{"formula": "UOBr4", "sg": "I4/m", "xc": "r2SCAN+rVV10 shifted to the HSE06 gap", "n(0)": 2.19, "ε_inf": 4.80, "n(589 nm)": 2.42, "optical birefringence (λ → ∞)": 0.305, "birefringence value (Δn) at λ = 589 nm": 0.453, "photon energy at which the direct absorption coefficient reaches 1 μm⁻¹ [eV]": 2.48}
{"formula": "YGaPo2", "sg": "R-3m", "xc": "r2SCAN+rVV10 shifted to the HSE06 gap", "n(0)": 3.59, "ε_inf": 12.9, "n(589 nm)": 4.84, "optical birefringence (λ → ∞)": 0.015, "birefringence value (Δn) at λ = 589 nm": 0.022, "photon energy at which the direct absorption coefficient reaches 1 μm⁻¹ [eV]": 1.67}
{"formula": "C12H12Cu3N8", "sg": "P-1", "xc": "r2SCAN+rVV10 shifted to the HSE06 gap", "n(0)": 1.81, "ε_inf": 3.28, "n(589 nm)": 1.85, "optical birefringence (λ → ∞)": 0.191, "birefringence value (Δn) at λ = 589 nm": 0.205, "Abbe number (ν_d)": 29}
{"formula": "C14H14S2", "sg": "P21/c", "xc": "r2SCAN+rVV10 shifted to the HSE06 gap", "n(0)": 1.86, "ε_inf": 3.47, "n(589 nm)": 1.92, "optical birefringence (λ → ∞)": 0.386, "birefringence value (Δn) at λ = 589 nm": 0.447, "Abbe number (ν_d)": 20}
{"formula": "SrLa2Te4", "sg": "Imma", "xc": "r2SCAN+rVV10 shifted to the HSE06 gap", "n(0)": 2.61, "ε_inf": 6.81, "n(589 nm)": 3.10, "optical birefringence (λ → ∞)": 0.066, "birefringence value (Δn) at λ = 589 nm": 0.232, "photon energy at which the direct absorption coefficient reaches 1 μm⁻¹ [eV]": 2.19}
{"formula": "Yb3P6O6N8", "sg": "P-3", "xc": "r2SCAN shifted to the HSE06 gap", "n(0)": 1.91, "ε_inf": 3.63, "n(589 nm)": 1.94, "optical birefringence (λ → ∞)": 0.032, "birefringence value (Δn) at λ = 589 nm": 0.038, "Abbe number (ν_d)": 34}
{"formula": "KCeF4", "sg": "Pnma", "xc": "r2SCAN+U shifted to the HSE06 gap", "n(0)": 1.50, "ε_inf": 2.24, "n(589 nm)": 1.50, "optical birefringence (λ → ∞)": 0.013, "birefringence value (Δn) at λ = 589 nm": 0.013, "Abbe number (ν_d)": 100}
{"formula": "Cs2SnBr5Cl", "sg": "I4mm", "xc": "r2SCAN+rVV10 shifted to the HSE06 gap", "n(0)": 1.87, "ε_inf": 3.49, "n(589 nm)": 1.93, "optical birefringence (λ → ∞)": 0.023, "birefringence value (Δn) at λ = 589 nm": 0.030, "photon energy at which the direct absorption coefficient reaches 1 μm⁻¹ [eV]": 2.94}
{"formula": "Ga23O27N5", "sg": "P1", "xc": "r2SCAN shifted to the HSE06 gap", "n(0)": 1.98, "ε_inf": 3.90, "n(589 nm)": 2.02, "optical birefringence (λ → ∞)": 0.020, "birefringence value (Δn) at λ = 589 nm": 0.016, "photon energy at which the direct absorption coefficient reaches 1 μm⁻¹ [eV]": 3.39}
{"formula": "Cu2GaAlS4", "sg": "I-42m", "xc": "r2SCAN shifted to the HSE06 gap", "n(0)": 2.46, "ε_inf": 6.06, "n(589 nm)": 2.64, "optical birefringence (λ → ∞)": 0.076, "birefringence value (Δn) at λ = 589 nm": 0.065, "photon energy at which the direct absorption coefficient reaches 1 μm⁻¹ [eV]": 2.24}
{"formula": "CsLiHg2Cl6", "sg": "R-3", "xc": "r2SCAN+rVV10 shifted to the HSE06 gap", "n(0)": 1.76, "ε_inf": 3.09, "n(589 nm)": 1.80, "optical birefringence (λ → ∞)": 0.031, "birefringence value (Δn) at λ = 589 nm": 0.037, "Abbe number (ν_d)": 26}
{"formula": "YTaCo2Sb2", "sg": "Pmn2_1", "xc": "r2SCAN shifted to the HSE06 gap", "n(0)": 4.08, "ε_inf": 16.6, "n(589 nm)": 5.61, "optical birefringence (λ → ∞)": 0.076, "birefringence value (Δn) at λ = 589 nm": 0.145, "photon energy at which the direct absorption coefficient reaches 1 μm⁻¹ [eV]": 1.53}